First-principles data

NaInSnS4 (space group I-4) by r²SCAN+rVV10 shifted to the HSE06 gap -> refractive index at 589 nm (across c) 2.39, refractive index at 589 nm (along c) 2.26